First-principles data

According to r2SCAN, monoclinic NiCa$_{2}$Ge$_{2}$ (C2/m) has a bulk modulus K of 63 GPa.
At the r2SCAN level, Zn2PBr (I-42d) shows a bulk modulus K of 47 GPa.
At the r2SCAN+U level, CrV3O6 (P1) shows a bulk modulus K of 223 GPa.
At the r2SCAN level, tetragonal AlGaFe (I4mm) shows a bulk modulus K of 123 GPa.